Task: estimate the r2SCAN+rVV10 result for amorphous Ta60Hf22Ti18 oxide (remark: a learned potential made the glass).
Answer: density 7.396 g/cm³, Young's modulus 99.7 GPa, mean coordination of the cations 5.78, mean bond length 1.988 Å and formation energy -3.21 eV/atom

Task: estimate the r2SCAN+rVV10 result for a-Sn0.69Si0.2Hf0.11O2 (remark: a learned potential made the glass).
Answer: density 5.846 g/cm³, Young's modulus 101 GPa, mean coordination of the cations 5.49, mean bond length 2.005 Å and formation energy -2.14 eV/atom

Q: What does r2SCAN+rVV10 give for a-Ge44Te34As22 (remark: a learned potential made the glass)?
A: The density is 5.388 g/cm³, the Young's modulus is 35.1 GPa, the mean coordination is 3.10, the mean bond length is 2.590 Å and the formation energy is 0.0871 eV/atom.

Q: What does r2SCAN+rVV10 give for a-In0.72Sn0.22Zn0.06O1.58 (remark: a learned potential made the glass)?
A: The density is 6.737 g/cm³, the Young's modulus is 113 GPa, the mean coordination of the cations is 5.62, the mean bond length is 2.129 Å and the formation energy is -1.77 eV/atom.

Q: What does r²SCAN give for Ni61Si39 metallic glass (remark: a learned potential made the glass)?
A: The density is 6.900 g/cm³, the mean coordination is 11.5, the mean bond length is 2.480 Å and the formation energy is -0.407 eV/atom.

Q: What does r²SCAN give for amorphous Mo40Al23Y20Zr17 (remark: a learned potential made the glass)?
A: The density is 6.397 g/cm³, the mean coordination is 12.2, the mean bond length is 3.057 Å and the formation energy is 0.0224 eV/atom.

Task: estimate the r2SCAN+rVV10 result for a-Zr0.91Hf0.09O1.11N0.6 (remark: a learned potential made the glass).
Answer: density 5.946 g/cm³, Young's modulus 149 GPa, mean coordination of the cations 6.13, mean bond length 2.154 Å and formation energy -2.92 eV/atom

Task: estimate the r2SCAN+rVV10 result for a-Ta2O5-ZrO2-HfO2 (37 mol% HfO2 and 23.5 mol% Ta2O5, balance ZrO2) (remark: a learned potential made the glass).
Answer: density 7.579 g/cm³, Young's modulus 119 GPa, mean coordination of the cations 6.23, mean bond length 2.067 Å and formation energy -3.41 eV/atom

Task: estimate the r2SCAN+rVV10 result for amorphous As5Se73Te22 (remark: a learned potential made the glass).
Answer: density 4.657 g/cm³, Young's modulus 13.4 GPa, mean coordination 2.14 and mean bond length 2.491 Å

Task: estimate the r2SCAN+rVV10 result for a-Sn0.78Ge0.22O2 (remark: a learned potential made the glass).
Answer: density 6.157 g/cm³, Young's modulus 107 GPa, mean coordination of the cations 5.65, mean bond length 2.023 Å and formation energy -1.71 eV/atom

Q: What does r2SCAN+rVV10 give for a-Al0.74La0.26O0.8N0.47 (remark: a learned potential made the glass)?
A: The density is 4.310 g/cm³, the Young's modulus is 134 GPa, the mean coordination of the cations is 4.83, the mean bond length is 2.097 Å and the formation energy is -2.60 eV/atom.

Task: estimate the r2SCAN+rVV10 result for a-In2O3-SiO2-SnO2 (31.6 mol% In2O3 and 28.9 mol% SnO2, balance SiO2) (remark: a learned potential made the glass).
Answer: density 5.444 g/cm³, Young's modulus 96.4 GPa, mean coordination of the cations 5.15, mean bond length 2.009 Å and formation energy -2.14 eV/atom

Task: estimate the r2SCAN+rVV10 result for amorphous As17Ge14Se57Te12 (remark: a learned potential made the glass).
Answer: density 4.528 g/cm³, Young's modulus 15.7 GPa, mean coordination 2.46, mean bond length 2.444 Å and formation energy -0.0875 eV/atom

Task: estimate the r²SCAN result for Fe72Ta16B12 metallic glass (remark: a learned potential made the glass).
Answer: density 9.708 g/cm³, mean coordination 12.4, mean bond length 2.581 Å and formation energy 0.0653 eV/atom

Q: What does r2SCAN+rVV10 give for amorphous Al43Ca25Si25B7 oxide (remark: a learned potential made the glass)?
A: The density is 2.733 g/cm³, the Young's modulus is 84.8 GPa, the mean coordination of the cations is 4.58, the mean bond length is 1.942 Å and the formation energy is -3.16 eV/atom.

Q: What does r2SCAN+rVV10 give for a-Al2O3-GeO2-SiO2 (34.2 mol% Al2O3 and 28.2 mol% SiO2, balance GeO2) (remark: a learned potential made the glass)?
A: The density is 3.276 g/cm³, the Young's modulus is 99.3 GPa, the mean coordination of the cations is 4.38, the mean bond length is 1.764 Å and the formation energy is -2.68 eV/atom.

Q: What does r2SCAN+rVV10 give for a-Hf0.72Sr0.28O1.07N0.44 (remark: a learned potential made the glass)?
A: The density is 8.043 g/cm³, the Young's modulus is 107 GPa, the mean coordination of the cations is 5.97, the mean bond length is 2.261 Å and the formation energy is -3.01 eV/atom.

Q: What does r2SCAN+rVV10 give for a-SiO2-CaO-GeO2 (25 mol% CaO and 25 mol% GeO2, balance SiO2) (remark: a learned potential made the glass)?
A: The density is 3.009 g/cm³, the Young's modulus is 63.7 GPa, the mean coordination of the cations is 4.58, the mean bond length is 1.912 Å and the formation energy is -2.74 eV/atom.

Q: What does r2SCAN+rVV10 give for a-Se37Ge33Sb30 (remark: a learned potential made the glass)?
A: The density is 5.216 g/cm³, the Young's modulus is 30.9 GPa, the mean coordination is 3.02, the mean bond length is 2.596 Å and the formation energy is -0.0443 eV/atom.

Task: estimate the r2SCAN+rVV10 result for a-Hf0.58Zr0.42O2 (remark: a learned potential made the glass).
Answer: density 7.750 g/cm³, Young's modulus 144 GPa, mean coordination of the cations 6.50, mean bond length 2.119 Å and formation energy -3.70 eV/atom

Q: What does r2SCAN+rVV10 give for amorphous Sn52Ga29Mg19 oxide (remark: a learned potential made the glass)?
A: The density is 5.764 g/cm³, the Young's modulus is 122 GPa, the mean coordination of the cations is 5.37, the mean bond length is 2.024 Å and the formation energy is -1.99 eV/atom.

Task: estimate the r2SCAN+rVV10 result for a-Ta2O5-HfO2-SiO2 (36.4 mol% HfO2 and 12.1 mol% SiO2, balance Ta2O5) (remark: a learned potential made the glass).
Answer: density 7.441 g/cm³, Young's modulus 102 GPa, mean coordination of the cations 5.62, mean bond length 1.975 Å and formation energy -3.16 eV/atom

Task: estimate the r2SCAN+rVV10 result for a-Ge0.2Si0.5Se0.3 (remark: a learned potential made the glass).
Answer: density 3.645 g/cm³, Young's modulus 61.9 GPa, mean coordination 3.38, mean bond length 2.375 Å and formation energy -0.0384 eV/atom

Task: estimate the r2SCAN+rVV10 result for a-Al2O3-Y2O3-ZrO2-SiO2 (25 mol% ZrO2, 16.7 mol% Y2O3 and 8.3 mol% SiO2, balance Al2O3) (remark: a learned potential made the glass).
Answer: density 3.987 g/cm³, Young's modulus 133 GPa, mean coordination of the cations 5.13, mean bond length 1.984 Å and formation energy -3.42 eV/atom

Task: estimate the r2SCAN+rVV10 result for a-HfO2-La2O3-Al2O3 (13.8 mol% La2O3 and 11.9 mol% Al2O3, balance HfO2) (remark: a learned potential made the glass).
Answer: density 7.572 g/cm³, Young's modulus 116 GPa, mean coordination of the cations 6.03, mean bond length 2.163 Å and formation energy -3.65 eV/atom

Q: What does r2SCAN+rVV10 give for amorphous Nb75Hf25 oxide (remark: a learned potential made the glass)?
A: The density is 5.136 g/cm³, the Young's modulus is 78.2 GPa, the mean coordination of the cations is 5.82, the mean bond length is 2.003 Å and the formation energy is -3.03 eV/atom.

Task: estimate the r2SCAN+rVV10 result for a-Al2O3-MgO-Ta2O5 (24.6 mol% MgO and 5.3 mol% Ta2O5, balance Al2O3) (remark: a learned potential made the glass).
Answer: density 3.581 g/cm³, Young's modulus 138 GPa, mean coordination of the cations 4.67, mean bond length 1.853 Å and formation energy -3.18 eV/atom

Q: What does r2SCAN+rVV10 give for a-Se43Ge34Te23 (remark: a learned potential made the glass)?
A: The density is 4.698 g/cm³, the Young's modulus is 19.2 GPa, the mean coordination is 2.68, the mean bond length is 2.475 Å and the formation energy is -0.109 eV/atom.

Task: estimate the r2SCAN+rVV10 result for amorphous Al74Si26 oxynitride with 11% N (remark: a learned potential made the glass).
Answer: density 3.002 g/cm³, Young's modulus 147 GPa, mean coordination of the cations 4.36, mean bond length 1.775 Å and formation energy -2.91 eV/atom

Q: What does r2SCAN+rVV10 give for a-As42Se37Ge21 (remark: a learned potential made the glass)?
A: The density is 4.614 g/cm³, the Young's modulus is 26.0 GPa, the mean coordination is 2.85, the mean bond length is 2.445 Å and the formation energy is -0.0442 eV/atom.

Q: What does r²SCAN give for Co61Ta19Nb14Cr6 metallic glass (remark: a learned potential made the glass)?
A: The density is 10.89 g/cm³, the mean coordination is 12.4, the mean bond length is 2.669 Å and the formation energy is 0.0678 eV/atom.

Task: estimate the r2SCAN+rVV10 result for a-HfO2-Y2O3-SiO2 (15.6 mol% Y2O3 and 11.6 mol% SiO2, balance HfO2) (remark: a learned potential made the glass).
Answer: density 7.734 g/cm³, Young's modulus 133 GPa, mean coordination of the cations 6.19, mean bond length 2.135 Å and formation energy -3.71 eV/atom